Calculated properties

According to r2SCAN shifted to the HSE06 gap, YSc3C2S2 [P3m1] has a n(0) of 3.37, an ε_∞ of 11.4, a real refractive index (589 nm) of 3.59, a long-wavelength birefringence of 0.295, a birefringence at 589 nm of 0.335 and an optical absorption edge at 1 μm⁻¹ (direct transitions only) of 1.20 eV.
According to r2SCAN+rVV10 shifted to the HSE06 gap, Cs3RbCl4 [Cmmm] has a n(0) of 1.57, an ε_∞ of 2.46, a real refractive index (589 nm) of 1.59, a long-wavelength birefringence of 0.000, a birefringence at 589 nm of 0.000 and an Abbe number (ν_d) of 49.
According to r2SCAN+rVV10 shifted to the HSE06 gap, Fr3KPo2 [P-4m2] has a n(0) of 2.04, an ε_∞ of 4.18, a real refractive index (589 nm) of 2.31, a long-wavelength birefringence of 0.003, a birefringence at 589 nm of 0.012 and an optical absorption edge at 1 μm⁻¹ (direct transitions only) of 2.22 eV.
At the r2SCAN shifted to the HSE06 gap level, KCm2NbO6 [C2/m] shows a n(0) of 2.02, an ε_∞ of 4.09, a real refractive index (589 nm) of 2.06, a long-wavelength birefringence of 0.015, a birefringence at 589 nm of 0.018 and an Abbe number (ν_d) of 35.
According to r2SCAN+rVV10 shifted to the HSE06 gap, Cs2Li2TiSe4 [C222] has a n(0) of 2.12, an ε_∞ of 4.47, a real refractive index (589 nm) of 2.25, a long-wavelength birefringence of 0.015, a birefringence at 589 nm of 0.024 and an Abbe number (ν_d) of 10.
At the r2SCAN shifted to the HSE06 gap level, hexaindium heptasulfide (In6S7) [P2_1/m] shows a n(0) of 2.90, an ε_∞ of 8.40, a real refractive index (589 nm) of 3.29, a long-wavelength birefringence of 0.076, a birefringence at 589 nm of 0.233 and an optical absorption edge at 1 μm⁻¹ (direct transitions only) of 1.19 eV.
At the r2SCAN+U shifted to the HSE06 gap level, CaNiP2O7 [P2_1/c] shows a n(0) of 1.68, an ε_∞ of 2.82, a real refractive index (589 nm) of 1.69, a long-wavelength birefringence of 0.025, a birefringence at 589 nm of 0.026 and an Abbe number (ν_d) of 69.
At the r2SCAN shifted to the HSE06 gap + SOC level, Rb4US5 [I4] shows a n(0) of 2.06, an ε_∞ of 4.25, a real refractive index (589 nm) of 2.34, a long-wavelength birefringence of 0.119, a birefringence at 589 nm of 0.233 and an optical absorption edge at 1 μm⁻¹ (direct transitions only) of 2.15 eV.